- Al0.969B0.031P [F-43m, #216], disordered solid solution: HSE06 hybrid DFT gaps to the conduction edge at other points (near k = (0.83, 0, 0)) 2.42 eV